First-principles data

According to HSE06 ΔSCF on r²SCAN geometries, an O atom (of a hydroxyl; neighbours Zn at 2.00 Å (which has 4 O), Zn at 2.01 Å (4 O), Zn at 2.07 Å (5 O); H at 0.968 Å; 0.97 Å from the defect) at an O vacancy holding two H (charge +2; as one H on metal and a hydroxyl; the missing O was bonded to 3 In and 1 Zn; nearest metals Zn at 1.7 Å, In at 2.0 Å, In at 2.6 Å, In at 3.0 Å and In at 3.6 Å) in amorphous indium zinc oxide with an atomic In:Zn ratio of 1:3 (remark: a learned potential made the glass; without the cell's charged background, about 0.2 eV higher per unit of positive charge) has an O 1s binding energy relative to the average for oxygen in the defect-free film of 2.19 eV.
At the r²SCAN ΔSCF level, an O atom (neighbours Ga at 1.88 Å (which has 4 O), Ga at 1.89 Å (4 O), Zn at 1.99 Å (4 O); 2.38 Å from the defect) at an O vacancy holding one H (charge +1; as H on metal; the missing O was bonded to 2 Ga and 2 Zn; nearest metals Ga at 1.8 Å, Ga at 2.1 Å, Zn at 2.4 Å, Zn at 2.4 Å and Zn at 3.5 Å) in amorphous gallium zinc oxide with an atomic Ga:Zn ratio of 1:1 (remark: not checked against measurements; a learned potential made the glass; without the cell's charged background, about 0.2 eV higher per unit of positive charge) shows an O 1s binding energy relative to the average for oxygen in the defect-free film of 0.25 eV.
According to HSE06 ΔSCF on r²SCAN geometries, an O atom (neighbours In at 1.99 Å (which has 4 O), In at 2.08 Å (6 O), In at 2.11 Å (4 O); 3.26 Å from the defect) at an O vacancy with one H 3.2 Å away (charge -1; as H on metal; the missing O was bonded to 4 In; the metals nearest to the vacant site are In at 1.8 Å, In at 1.8 Å, In at 2.4 Å, In at 3.8 Å and In at 3.8 Å) in amorphous indium gallium oxide with an atomic In:Ga ratio of 3:1 (remark: not checked against measurements; a learned potential made the glass; metals trap two of the electrons, and in HSE06 such forms are almost never as stable as charge +1; without the cell's charged background, about 0.2 eV higher per unit of positive charge) has an O 1s binding energy relative to the average for oxygen in the defect-free film of -0.81 eV.
At the PBEsol ΔSCF on r²SCAN geometries level, a vacancy of N in Si2N2O [Cmc21] (charge +3, atom: O with 3 Si at 1.76 to 1.93 Å, 4.6 Å from the defect) (remark: such values missed their lab check; metastable, as the same atoms form a lower defect; a lower, rearranged state exists) shows an O 1s binding energy shift with respect to the pristine bulk of 2.67 eV.
At the HSE06 ΔSCF on r²SCAN geometries level, the Al–Sn complex (Al_Ga–Sn_Ga) in β-Ga2O3 [C2/m] (charge +1, on the Ga site with 6 O at 1.94 to 2.07 Å, atom: O with 2 Ga at 1.90 to 2.07 Å, 1 Al at 2.05 Å and 1 Sn at 2.11 Å, 2.1 Å from the defect) (remark: such values missed their lab check) shows an O 1s core-level shift relative to the same site in the perfect crystal of 0.75 eV and an O 1s core-level binding energy shift relative to the average over O sites in the perfect crystal of 0.85 eV.
At the PBEsol ΔSCF on HSE06 geometries level, an O atom (bonded to 1 H at 0.96 Å, 1 Si at 1.68 Å and 1 In at 2.39 Å; bonded to the added H; 2.0 Å into the amorphous SiO2 from the interface) at interstitial H (charge +1; 2.8 Å into the amorphous SiO2 from the interface) in a stack of amorphous SiO2 on amorphous InGaZnO4 (model 2) (remark: atoms' shifts narrowly missed their lab check; one small model of the interface; includes this model's interface dipole) shows an O 1s binding energy shift relative to the average inside the defect-free amorphous InGaZnO4 of 3.39 eV, an O 1s initial-state shift with respect to the average binding energy in the interior of the amorphous InGaZnO4 without the defect of 1.72 eV and an O 1s binding energy shift arising from final-state effects, relative to the average line inside the amorphous InGaZnO4 in the absence of the defect of 1.67 eV.
According to PBEsol ΔSCF on r²SCAN geometries, the Si–Ti complex (Si_Hf–Ti_Hf) in HfO4Si [I4_1/amd] (charge 0, atom: O with 2 Si at 1.65 to 1.72 Å and 1 Ti at 2.69 Å, 1.7 Å from the defect) (remark: such values missed their lab check) has an O 1s binding energy shift with respect to the pristine bulk of 0.35 eV.
According to HSE06 ΔSCF on r²SCAN geometries, an O atom (neighbours Ga at 1.83 Å (which has 4 O), In at 2.08 Å (6 O), In at 2.12 Å (5 O); 2.74 Å from the defect) at interstitial H (charge -1; as H on metal; nearest metals Zn at 1.6 Å, In at 2.4 Å, Ga at 2.9 Å, In at 3.0 Å and In at 3.0 Å) in non-crystalline In–Ga–Zn oxide with [In]:[Ga]:[Zn] = 4:1:1 (remark: not checked against measurements; a learned potential made the glass; usually not the lowest form at this charge; without the cell's charged background, about 0.2 eV higher per unit of positive charge) has an O 1s binding energy relative to the average for oxygen in the defect-free film of -0.16 eV.